| formula | symmetry | method | result |
|---|---|---|---|
| CaIn2 | Imma, No. 74 | r2SCAN | crystallographic density D_x 5.47 g/cm³; formation energy with respect to competing phases 61 meV per atom; cohesion energy 2.83 eV atom⁻¹; density of states at the Fermi level 0.35 per eV per atom |
| FrLi(N3)2 | I-42d, No. 122 | r2SCAN+rVV10 | crystallographic density D_x 3.44 g/cm³; formation energy with respect to competing phases 53 meV per atom |